First-principles data

1. amorphous Al2SiO5, reaction Al-O + HBr → Al-Br + H-O of one molecule with one Al-O bond, at one 2.09 Å bond picked for a low transition state, with the attacked Al bonded to 5 O, and the leaving O to 1 Si and 2 Al at angles of 92° and 132° to the bond, with the molecule beside it, before it reacts: r²SCAN+rVV10 (remark: a learned potential made the glass) Bader charge on the attacked Al atom 2.51 e, AIM charge on the departing oxygen atom -1.66 e, Bader effective charge of the Br atom originating from the molecule -0.33 e, Bader charge q(H) of the transferred atom 0.30 e
2. amorphous Al3O3N, reaction Al-O + HBr → Al-Br + H-O of one molecule with one Al-O bond, at one 1.76 Å bond picked as typical, with the attacked Al bonded to 2 O and 2 N, and the leaving O to 3 Al at angles of 93° and 137° to the bond, before the molecule comes: r²SCAN+rVV10 (remark: a learned potential made the glass) Bader charge on the attacked Al atom 2.43 e, AIM charge on the departing oxygen atom -1.68 e